| Formula | Space group | Case | Method | Remark | Hole conductivity effective mass (directional harmonic mean) [m_0] |
|---|---|---|---|---|---|
| BaTiO3 | Pm-3m | on the lattice of PbTiO3 | DFT (LDA) | doubtful | 1.049 |